{"compound": "hydroxylated w-ZnO(0001) with a bridging OH coverage of 5.6 nm⁻²", "system": "surface Zn atom (bonded to 4 O; 1.3 Å below the adsorbate-free surface's top heavy atom) beside intact adsorbed HCOOH, 0.92 nm⁻² coverage", "method": "r2SCAN on r2SCAN+rVV10 geometries", "remark": "the slab has an unscreened polarization field; at best metastable, as a reacted form is lower; a bond of the surface opens", "net Bader charge of the zinc atom in the ground state [e]": 1.29, "Bader charge on core-ionised Zn, counting the hole's positive charge [e]": 1.85}
{"compound": "zinc-blende ZnSe", "space_group": "F-43m", "system": "interstitial H, charge +1", "method": "r²SCAN", "Q_Zn (Bader, single atom at r = 4.3 Å from the defect centre) [e]": 0.80}
{"compound": "Cu(110) (clean surface)", "system": "Zn atom (in C2H5Zn; bonded to C, and to 5 Cu of the surface) of the adsorbed product of the step ZnEt2 → ZnEt* + Et*, 0.93 nm⁻² coverage", "method": "r2SCAN on r2SCAN+rVV10 geometries", "remark": "the product may have lower forms", "net Bader charge of the zinc atom in the ground state [e]": 0.42, "Bader charge on core-ionised Zn, counting the hole's positive charge [e]": 0.70, "ΔN_Bader of the adsorbate (core-hole state minus ground state, overestimates charge transfer)": 0.78}